First-principles data

r2SCAN+SOC gives LaPdZnGe2 in I-4m2 a density of states within about 0.4 eV of the Fermi energy of 0.245 states/eV per atom. GFN1-xTB (tight binding) predicts that NbSe2 in P6_3/mmc has a density of states within about 0.4 eV of the Fermi energy of 0.997 states/eV per atom.